Calculated properties

Formula	Symmetry	Case	Method	Theoretical energy gap [eV]	lab value
Hf1 S3 Se5 V3	Pm, No. 6	-	HSE06+D3(BJ)	0.00	-
CdZnTe2	P3m1	on the lattice of PbZnTe2	HISS+SOC	0.00	-
aluminum nitride (AlN)	-	-	HSE06	5.65	band gap = 6.23 eV (wurtzite)
IO2F	Cc	+3% biaxial strain in the (010) plane, other dimensions held	DD-r2SCANH	4.58	-
O8 Pd1 Sr1 V2	P-3, No. 147	-	TASK	2.25	-
2H-silver aluminum oxide	-	uniaxially strained by +1% along [0001]	HISS	3.50	unstrained AgAlO2 (β, cristobalite type): band gap = 2.95 eV
Sc2Te	P63mc	-	r2SCAN+D3(BJ)-ATM	0.00	-
KIrS2	R3m	-	TASK	1.98	-